GFN1-xTB (tight binding) predicts that CSi7 (Amm2, no. 38) (-0.5% uniaxial strain along [010]) has a N(E) within ~0.2 eV of E_F of 0.127 states/eV per atom, a strain energy of 0.209 meV per atom and a uniaxial stress (+ tensile, − compressive) of -0.725 GPa.